Simulation summary

## vacuum-separated ZrO2 (001) slab containing 2 cation planes and constructed from the tetragonal structure (space group P42/nmc), indexed on a 3.6 × 3.6 × 5.2 Å cell, in-plane lattice relaxed, with areas as cut, bare
r2SCAN+rVV10 results
remark: not checked against measurements; the k-mesh can miss a band edge
ionization energy averaged over both surfaces: 8.59 eV
EA (average of both surfaces): 3.51 eV
calculated band gap (counting any surface states): 5.08 eV

## free-standing (111) slab of polar orthorhombic (Pca21) HfO2 with 5 cation layers, polar axis c, at -3% biaxial strain, with 1 × (OH⁻ added on the positive face and H⁺ added on the negative face) per 42 Å² cell
r2SCAN+rVV10 results
remark: the same calculation in HSE06 missed its lab check; sensitive to the arrangement of H; the k-mesh can miss a band edge
bulk-referenced IP on the positive side of the polarization: 6.77 eV
ionisation energy I from bulk E_v at the surface with negative bound charge: 6.73 eV